Crystal  System  Theory  Remark  Result
shorted metal-ferroelectric-metal structure of Pca2_1 HfO2(111) with Re(0001) as top and bottom electrodes  6 cation layers, hexagonal close-packed Re strained into lattice match with the film, sharp-interface monodomain model, P relative to Fm-3m fluorite  LDA on r2SCAN+rVV10 geometries  the same calculation in r2SCAN+rVV10 missed its lab check; includes any change in the interface's bonding  change in the electron barrier on polarization switching (pointing away from the electrode minus toward it) -0.17 eV
shorted metal-ferroelectric-metal structure of Pca2_1 ZrO2(001) with W(110) as top and bottom electrodes  8 cation planes thick, bcc W strained to fit the film, abrupt single-domain model, polarization counted from cubic fluorite, with 1/2 F added for each outermost cation at its top interface, at the top electrode  RPBE on r2SCAN+rVV10 geometries  the same calculation in r2SCAN+rVV10 missed its lab check; includes any change in the interface's bonding  change in the electron barrier on polarization switching (pointing away from the electrode minus toward it) -0.43 eV
shorted metal/Al0.67Sc0.33N/metal structure ((0001)-oriented wurtzite film, Ru(0001) electrodes)  8 cation planes thick, ordered alloy with zigzag chains of the rarer cation, hcp Ru strained to fit the film, abrupt single-domain model, with 1 N added for each outermost cation at its top interface, at the top electrode  TASK on r2SCAN+rVV10 geometries  the same calculation in r2SCAN+rVV10 missed its lab check; includes any change in the interface's bonding  change in the electron barrier on polarization switching (pointing away from the electrode minus toward it) 0.61 eV
orthorhombic (Pca2_1) Hf0.5Zr0.5O2(001) ferroelectric capacitor with Ti-terminated TiN(111) electrodes at zero bias  8 cation planes thick, ordered alloy, rock-salt TiN strained to fit the film, abrupt single-domain model, polarization counted from cubic fluorite, with Ru in place of the metal of the electrode's first plane at its top interface, at the top electrode  spin-polarized r2SCAN+rVV10 on geometries relaxed without spin  the same calculation in r2SCAN+rVV10 missed its lab check; includes any change in the interface's bonding  change in the electron barrier on polarization switching (pointing away from the electrode minus toward it) -1.34 eV
orthorhombic (Pca2_1) Hf0.5Zr0.5O2(001) ferroelectric capacitor with O-terminated RuO2(100) electrodes at zero bias  8 cation planes thick, ordered alloy, rutile RuO2 strained to fit the film, abrupt single-domain model, polarization counted from cubic fluorite, with 1/2 O added and 1/2 H added for each outermost cation at its top interface, at the bottom electrode  r2SCAN+rVV10  this method missed its lab check; sensitive to spin; includes any change in the interface's bonding  change in the electron barrier on polarization switching (pointing away from the electrode minus toward it) 1.53 eV; effective screening length 0.157 Å
RuAl(110)/Pca2_1-Hf0.5Zr0.5O2(001)/RuAl(110) heterostructure under short-circuit boundary conditions  8 cation planes thick, ordered alloy, CsCl-type RuAl strained to fit the film, abrupt single-domain model, polarization counted from cubic fluorite, with 1/2 O added for each outermost cation at its top interface, at the bottom electrode  LDA on r2SCAN+rVV10 geometries  the same calculation in r2SCAN+rVV10 missed its lab check; includes any change in the interface's bonding  change in the electron barrier on polarization switching (pointing away from the electrode minus toward it) -0.08 eV
wurtzite Al0.67Sc0.33N(0001) capacitor with short-circuited Mo(110) electrodes  8 cation planes thick, ordered alloy with zigzag chains of the rarer cation, bcc Mo strained to fit the film, abrupt single-domain model, with 1/3 H added for each outermost cation at its top interface, at the top electrode  RPBE on r2SCAN+rVV10 geometries  the same calculation in r2SCAN+rVV10 missed its lab check; includes any change in the interface's bonding  change in the electron barrier on polarization switching (pointing away from the electrode minus toward it) -0.29 eV
shorted metal-ferroelectric-metal structure of Pca2_1 Hf0.5Zr0.5O2(001) with Ag(111) as top and bottom electrodes  single-domain ordered-alloy film of 8 cation layers, abrupt interfaces, fcc-Ag coherently strained to the film, cubic fluorite as the polarization reference  TASK on r2SCAN+rVV10 geometries  the same calculation in r2SCAN+rVV10 missed its lab check; includes any change in the interface's bonding  change in the electron barrier on polarization switching (pointing away from the electrode minus toward it) -0.62 eV
a shorted capacitor of wurtzite Zn0.67Mg0.33O (0001) between B-ended TiB2(0001) electrodes  8 cation planes thick, ordered alloy with zigzag chains of the rarer cation, AlB2-type TiB2 strained to fit the film, abrupt single-domain model  PBEsol on r2SCAN+rVV10 geometries  the same calculation in r2SCAN+rVV10 missed its lab check; the electrode is strained by up to 7.3%; an electrode reconstructed; carriers spilled into the film in r2SCAN+rVV10, so barriers and fields reflect a pinned band edge, not the interface; includes any change in the interface's bonding  change in the electron barrier on polarization switching (pointing away from the electrode minus toward it) -2.07 eV
shorted metal-ferroelectric-metal structure of Pca2_1 Hf0.5Zr0.5O2(001) with W(110) as top and bottom electrodes  single-domain ordered-alloy slab with 10 cation planes, bcc tungsten strained to fit it, atomically abrupt interfaces, polarization measured from the cubic fluorite structure  PBEsol on r2SCAN+rVV10 geometries  the same calculation in r2SCAN+rVV10 missed its lab check; includes any change in the interface's bonding  change in the electron barrier on polarization switching (pointing away from the electrode minus toward it) -0.45 eV
shorted metal-ferroelectric-metal structure of Pca2_1 ZrO2(111) with Ru(0001) as top and bottom electrodes  6 cation planes thick, hcp Ru strained to fit the film, abrupt single-domain model, polarization counted from cubic fluorite, with 1/2 O removed for each outermost cation at its top interface, at the bottom electrode  LDA on r2SCAN+rVV10 geometries  the same calculation in r2SCAN+rVV10 missed its lab check; includes any change in the interface's bonding  change in the electron barrier on polarization switching (pointing away from the electrode minus toward it) -0.24 eV
metal-ferroelectric-metal stack of (001)-oriented P4mm PbZr0.5Ti0.5O3 and Cr(001) electrodes at zero bias  16 cation planes thick, ending in (Zr,Ti)O2 below and PbO above, ordered alloy, bcc Cr strained to fit the film, abrupt single-domain model, at the top electrode  RPBE on r2SCAN+rVV10 geometries  the same calculation in r2SCAN+rVV10 missed its lab check; sensitive to spin; a band edge may be pinned at the Fermi level; carriers spilled into the film in r2SCAN+rVV10, so barriers and fields reflect a pinned band edge, not the interface; electrons in the film probably pin an interface's barrier; includes any change in the interface's bonding  change in the electron barrier on polarization switching (pointing away from the electrode minus toward it) -0.09 eV
a shorted capacitor of polar (Pca21) HfO2 (001) between Ti-ended TiN(111) electrodes  8 cation planes thick, rock-salt TiN strained to fit the film, abrupt single-domain model, polarization counted from cubic fluorite, with 1/2 O removed and 1/2 N added for each outermost cation at its top interface, at the top electrode  LDA on r2SCAN+rVV10 geometries  the same calculation in r2SCAN+rVV10 missed its lab check; a band edge is near the Fermi level in r2SCAN+rVV10, so carriers may spill into the film; electrons in the film probably pin an interface's barrier; includes any change in the interface's bonding  change in the electron barrier on polarization switching (pointing away from the electrode minus toward it) 1.03 eV
(0001)-oriented wurtzite Al0.75Y0.25N between short-circuited zirconium-terminated ZrN(111) electrodes  8-cation-plane alloy slab with ordered zigzag chains of the minor cation, ZrN in the NaCl structure epitaxially strained to the slab, atomically abrupt contacts, no domain walls  RPBE on r2SCAN+rVV10 geometries  the same calculation in r2SCAN+rVV10 missed its lab check; carriers spilled into the film in r2SCAN+rVV10, so barriers and fields reflect a pinned band edge, not the interface; includes any change in the interface's bonding  change in the electron barrier on polarization switching (pointing away from the electrode minus toward it) -1.60 eV
HfN(110)/Pca2_1-Hf0.5Zr0.5O2(001)/HfN(110) heterostructure under short-circuit boundary conditions  film thickness 8 cation planes, ordered cation arrangement, misfit strain taken up by rock-salt HfN, sharp interfaces, no domain walls, P measured from cubic fluorite  LDA on r2SCAN+rVV10 geometries  the same calculation in r2SCAN+rVV10 missed its lab check; the electrode is strained by up to 5.1%; a band edge may be pinned at the Fermi level; electrons in the film probably pin an interface's barrier; includes any change in the interface's bonding  change in the electron barrier on polarization switching (pointing away from the electrode minus toward it) 0.50 eV
wurtzite Al0.67Sc0.33N(0001) capacitor with short-circuited Pt(111) electrodes  8 cation planes thick, ordered alloy with zigzag chains of the rarer cation, fcc Pt strained to fit the film, abrupt single-domain model, with Ti in place of the metal of the electrode's first plane at its top interface, at the bottom electrode  RPBE on r2SCAN+rVV10 geometries  the same calculation in r2SCAN+rVV10 missed its lab check; an electrode reconstructed; includes any change in the interface's bonding  change in the electron barrier on polarization switching (pointing away from the electrode minus toward it) -0.55 eV
CoAl(110)/Pca2_1-Hf0.5Zr0.5O2(001)/CoAl(110) heterostructure under short-circuit boundary conditions  t_FE = 8 cation layers, ordered alloy, CoAl (CsCl type) strained to match the FE, single domain, abrupt electrode/FE interfaces, P = 0 for cubic fluorite  PBEsol with a finer k-mesh on r2SCAN+rVV10 geometries  the same calculation in r2SCAN+rVV10 missed its lab check; the electrode is strained by up to 6.9%; sensitive to spin; includes any change in the interface's bonding  change in the electron barrier on polarization switching (pointing away from the electrode minus toward it) -1.10 eV
ZrN(110)/Pca2_1-Hf0.5Zr0.5O2(001)/ZrN(110) heterostructure under short-circuit boundary conditions  film thickness 8 cation planes, ordered cation arrangement, misfit strain taken up by rock-salt ZrN, sharp interfaces, no domain walls, P measured from cubic fluorite  PBEsol on r2SCAN+rVV10 geometries  the same calculation in r2SCAN+rVV10 missed its lab check; the electrode is strained by up to 6.4%; an electrode reconstructed; includes any change in the interface's bonding  change in the electron barrier on polarization switching (pointing away from the electrode minus toward it) 0.24 eV
a shorted capacitor of wurtzite Al0.86B0.14N (0001) between MoSi2(110) electrodes  8 cation planes thick, ordered alloy with zigzag chains of the rarer cation, tetragonal MoSi2 strained to fit the film, abrupt single-domain model  r2SCAN+rVV10  this method missed its lab check; an electrode reconstructed; includes any change in the interface's bonding  change in the electron barrier on polarization switching (pointing away from the electrode minus toward it) 0.38 eV; effective screening length 0.012 Å
(0001)-oriented wurtzite Zn0.67Mg0.33O between short-circuited silicon-terminated CoSi2(111) electrodes  8 cation planes thick, ordered alloy with zigzag chains of the rarer cation, fluorite-type CoSi2 strained to fit the film, single domain  r2SCAN+rVV10  this method missed its lab check; an electrode reconstructed; an interface reacted; a band edge is near the Fermi level in r2SCAN+rVV10, so carriers may spill into the film; includes any change in the interface's bonding  change in the electron barrier on polarization switching (pointing away from the electrode minus toward it) -0.43 eV; effective screening length -0.022 Å
(0001)-oriented wurtzite Ga0.67Sc0.33N between short-circuited ruthenium-terminated RuAl(001) electrodes  8 cation layers, chemically ordered alloy with zigzag chains of the minority cation, CsCl-structured RuAl strained to fit the film, single ferroelectric domain  LDA on r2SCAN+rVV10 geometries  the same calculation in r2SCAN+rVV10 missed its lab check; an interface reacted; includes any change in the interface's bonding  change in the electron barrier on polarization switching (pointing away from the electrode minus toward it) 0.52 eV
Mo(001)/Pca2_1-Hf0.5Zr0.5O2(001)/Mo(001) junction in short circuit  single-domain ordered-alloy slab with 8 cation planes, bcc molybdenum strained to fit it, atomically abrupt interfaces, polarization measured from the cubic fluorite structure  TASK on r2SCAN+rVV10 geometries  the same calculation in r2SCAN+rVV10 missed its lab check; the electrode is strained by up to 5.6%; includes any change in the interface's bonding  change in the electron barrier on polarization switching (pointing away from the electrode minus toward it) -0.48 eV